Calculated properties

Task: estimate the optB88-vdW//rev-vdW-DF2 result for NO adsorbed on Rh(100) (surface cell area 1.16 nm²) (remark: at best metastable in rev-vdW-DF2; a forced packing, past saturation).
Answer: mean adsorption energy per adsorbate (negative if bound) (15.5 per nm²) -1.80 eV

Task: estimate the rev-vdW-DF2 result for an adlayer of NO on Si/Ti-terminated Ti5Si3(0001) (1.44 nm² cell) (remark: not checked against measurements).
Answer: mean adsorption energy per adsorbate (negative if bound) (2.1 per nm²) -4.63 eV, mean adsorption energy per adsorbate (negative if bound) (2.8 per nm²) -4.12 eV and mean adsorption energy per adsorbate (negative if bound) (3.5 per nm²) -3.83 eV

Q: What does r²SCAN+rVV10//rev-vdW-DF2 give for an adlayer of dmbd on Al/Ru-terminated RuAl(110) (1.01 nm² cell, dmbd: 2,3-dimethylbutadiene) (remark: not checked against measurements; the slab's lower magnetic state isn't used)?
A: The mean adsorption energy per adsorbate (negative if bound) (1.0 per nm²) is -2.44 eV, the mean adsorption energy per adsorbate (negative if bound) (2.0 per nm²) is -2.17 eV and the mean adsorption energy per adsorbate (negative if bound) (3.0 per nm²) is -1.73 eV.

Task: estimate the r²SCAN+rVV10//rev-vdW-DF2 result for an adlayer of vtms on Al/Cu-terminated θ-CuAl2(101) (1.41 nm² cell, vtms: vinyltrimethylsilane, SiC5H12) (remark: not checked against measurements; the surface itself rearranges; a forced packing, past saturation).
Answer: mean adsorption energy per adsorbate (negative if bound) (4.3 per nm²) -0.18 eV

Task: estimate the RPBE//rev-vdW-DF2 result for an adlayer of vtms on Al/Cu-terminated η2-CuAl(001) (axes b < c < a) (1.23 nm² cell, vtms: vinyltrimethylsilane, SiC5H12) (remark: not checked against measurements).
Answer: mean adsorption energy per adsorbate (negative if bound) (0.8 per nm²) -0.66 eV, mean adsorption energy per adsorbate (negative if bound) (1.6 per nm²) -0.58 eV, mean adsorption energy per adsorbate (negative if bound) (2.4 per nm²) -0.32 eV and mean adsorption energy per adsorbate (negative if bound) (3.2 per nm²) 0.38 eV

Task: estimate the r²SCAN+rVV10//rev-vdW-DF2 result for AlF-covered Al-terminated NiAl(100) (surface cell area 1.0 nm²) (remark: not checked against measurements).
Answer: mean adsorption energy per adsorbate (negative if bound) (1.0 per nm²) -2.88 eV, mean adsorption energy per adsorbate (negative if bound) (4.0 per nm²) -2.77 eV, mean adsorption energy per adsorbate (negative if bound) (8.0 per nm²) -2.69 eV, mean adsorption energy per adsorbate (negative if bound) (10.0 per nm²) -2.69 eV, mean adsorption energy per adsorbate (negative if bound) (11.0 per nm²) -2.65 eV and mean adsorption energy per adsorbate (negative if bound) (12.1 per nm²) -2.55 eV

Q: What does r²SCAN+rVV10//rev-vdW-DF2 give for AlF adsorbed on Ir(100) (surface cell area 1.19 nm²) (remark: not checked against measurements)?
A: The mean adsorption energy per adsorbate (negative if bound) (13.4 per nm²) is -4.50 eV.